Simulation summary

GGA-PBE gives an isolated sheet of GaSe (gallium selenide) an ionization energy of 5.58 eV. TPSS gives an isolated sheet of BiSbSTe$_{2}$ (under an in-plane biaxial strain of -0.5%) an ionization energy of 5.21 eV. PBE+D3(BJ) gives an isolated sheet of In$_{2}$TeSe (under an in-plane biaxial strain of +2%) (remark: doubtful) an ionization energy of 5.07 eV. r²SCAN gives an isolated sheet of ZrSe$_{2}$ (zirconium selenide) an ionization energy of 6.01 eV.